Calculated properties

[r²SCAN] Fe9Co2Ni [#123]: c13 = 139.1 GPa, c33 = 283.4 GPa, c44 = 130.5 GPa, largest on-site spin moment = 2.955 Bohr magnetons, local orbital moment on the most magnetic species = 0.050 Bohr magnetons, ν_H = 0.272
[r2SCAN+D3(BJ)] MgTe (magnesium telluride) [#166]: c13 = 5.59 GPa, c33 = 21.59 GPa, c44 = 5.20 GPa, ν_H = 0.311
[r²SCAN] AlO (aluminium monoxide) [#92], with the lattice vectors of GaO: c13 = 53.80 GPa, c33 = 187.8 GPa, c44 = 52.58 GPa, ν_H = 0.269, longitudinal sound velocity v_l (polycrystalline) = 8.060 km/s, polycrystalline shear wave velocity = 4.532 km/s
[GGA-PBEsol] Sr2NiO3Br [#129], with the lattice vectors of Sr2NiO3Cl: c13 = 65.20 GPa, c33 = 95.49 GPa, c44 = 51.12 GPa, largest on-site spin moment = 0.604 Bohr magnetons, ν_H = 0.274, longitudinal sound velocity v_l (polycrystalline) = 5.229 km/s
[HSE] Li [I4/mmm]: c13 = 11.94 GPa, c33 = 15.80 GPa, c44 = 9.67 GPa, ν_H = 0.329, longitudinal sound velocity v_l (polycrystalline) = 6.004 km/s, polycrystalline shear wave velocity = 3.032 km/s [lab value: Li (Im-3m): longitudinal speed of sound 6030 m/s; Li (bcc, Im-3m): Poisson's ratio 0.362 (298 K, annealed); Li (β (bcc, A2), Im-3m): transverse speed of sound 2.82 km/s]
[GGA-PBEsol] RbNa2Li3P2 [#166]: c13 = 14.71 GPa, c33 = 51.16 GPa, c44 = 20.06 GPa, ν_H = 0.250, longitudinal sound velocity v_l (polycrystalline) = 4.546 km/s, polycrystalline shear wave velocity = 2.626 km/s
[vdW-DF] Mg2CuAlTe4 [#121]: c13 = 29.90 GPa, c33 = 52.60 GPa, c44 = 22.73 GPa, ν_H = 0.307, longitudinal sound velocity v_l (polycrystalline) = 3.719 km/s, polycrystalline shear wave velocity = 1.963 km/s
[r²SCAN] Bi6TeO12 [R-3]: c13 = 52.45 GPa, c33 = 212.1 GPa, c44 = 25.19 GPa, ν_H = 0.348, longitudinal sound velocity v_l (polycrystalline) = 3.590 km/s, polycrystalline shear wave velocity = 1.733 km/s